Rb2Te in P63/mmc, at 1.5 GPa | DFT-LDA | me*: 0.22 m0